Calculated properties

| crystal | space group | method | result |
|---|---|---|---|
| Rb3Ag2PbCl9 | No. 164 | r²SCAN+rVV10 | N(E_F) including spin-orbit coupling 0.34 per eV per atom |
| TaPt12Sn3 | No. 123 | r²SCAN | N(E_F) including spin-orbit coupling 0.22 per eV per atom |
| DyIrSi3 | No. 107 | r²SCAN | N(E_F) including spin-orbit coupling 0.24 per eV per atom |
| LaCu2GaSn | No. 129 | r²SCAN | N(E_F) including spin-orbit coupling 0.39 per eV per atom |
| ordered Hf0.5Zr1.5Ir | No. 26 | r²SCAN | N(E_F) including spin-orbit coupling 0.68 per eV per atom; E_coh with spin-orbit coupling 6.70 eV atom⁻¹ |
| Au4In3Sn | No. 25 | r²SCAN | N(E_F) including spin-orbit coupling 0.30 per eV per atom |
| TaV2Se2S4 | P3m1 | r²SCAN+rVV10 | N(E_F) including spin-orbit coupling 0.26 per eV per atom |
| Hf3Co8Ga | No. 160 | r²SCAN | N(E_F) including spin-orbit coupling 0.89 per eV per atom |
| MgTiIrCu | F-43m | r²SCAN | N(E_F) including spin-orbit coupling 0.57 per eV per atom; E_coh with spin-orbit coupling 4.62 eV atom⁻¹ |
| MgRu4Sn6 | I-42m | r²SCAN | N(E_F) including spin-orbit coupling 0.48 per eV per atom |
| Ir3B2 | No. 74 | r²SCAN | N(E_F) including spin-orbit coupling 0.31 per eV per atom; E_coh with spin-orbit coupling 6.53 eV atom⁻¹ |
| Mg4Rh2PdAu | No. 166 | r²SCAN | N(E_F) including spin-orbit coupling 0.17 per eV per atom |
| Pt7Al | No. 225 | r²SCAN | N(E_F) including spin-orbit coupling 1.01 per eV per atom; E_coh with spin-orbit coupling 5.30 eV atom⁻¹ |
| LaPdPtAl | No. 160 | r²SCAN | N(E_F) including spin-orbit coupling 0.51 per eV per atom |
| Zr5Mn4Pt | P4/mmm | r²SCAN | N(E_F) including spin-orbit coupling 1.11 per eV per atom; E_coh with spin-orbit coupling 4.81 eV atom⁻¹ |
| AuZr4S8 | No. 216 | r²SCAN | N(E_F) including spin-orbit coupling 0.31 per eV per atom |